Computed values

Q: What does DFT-HSE06 give for the (110) facet of K2LiInAs2 (Cmce, #64) (film thickness 9.9 Å)?
A: The mean distance to the nearest neighbour is 2.842 Å, the distance between the film's outermost nuclei is 8.379 Å and the shortest distance between two atoms is 2.501 Å.

Q: What does DFT-HSE06 give for the (100) facet of HgZnTe2 (Pna2_1, #33) (film thickness 7.7 Å)?
A: The mean distance to the nearest neighbour is 2.643 Å, the distance between the film's outermost nuclei is 5.758 Å and the shortest distance between two atoms is 2.551 Å.

Q: What does DFT-r2SCAN give for the (010) surface of Ba2PtPd (P21/m) (6.9 Å film)?
A: The mean distance to the nearest neighbour is 2.960 Å, the distance between the film's outermost nuclei is 4.839 Å and the shortest distance between two atoms is 2.752 Å.

Task: estimate the DFT-r2SCAN result for the (110) facet of LaGa4Al (Cmcm, #63) (film thickness 12.9 Å).
Answer: mean distance to the nearest neighbour 2.671 Å, distance between the film's outermost nuclei 11.47 Å and shortest distance between two atoms 2.509 Å

Task: estimate the DFT-PBEsol result for a (100) surface slab of BaCuGe3 (~9 Å thick, indexed on the ordered crystal's axes, outermost Cu replaced by Ag).
Answer: mean distance to the nearest neighbour 2.671 Å, height between the outermost atoms 6.848 Å and distance from a replaced site to the nearest atom of the rest of the film 2.588 Å

Q: What does DFT-PBEsol give for a (101) surface slab of Sc3CuAl2 (~12 Å slab cut parallel to {310} of the cubic parent structure, with Mg occupying the outermost Al sites)?
A: The mean distance to the nearest neighbour is 2.807 Å, the height between the outermost atoms is 12.04 Å and the distance from a replaced site to the nearest atom of the rest of the film is 3.040 Å.

Task: estimate the DFT-r2SCAN result for the (100) facet of Pd5Au4Ag2 (P-1, #2) (film thickness 14.3 Å).
Answer: mean distance to the nearest neighbour 2.778 Å, distance between the film's outermost nuclei 13.73 Å and shortest distance between two atoms 2.731 Å

Q: What does HSE06+D3 give for a sheet of La2SeF2Cl2 (R-3m) (1 layer)?
A: The mean distance to the nearest neighbour is 2.682 Å, the height between the outermost atoms is 7.648 Å and the lattice constant a is 4.179 Å.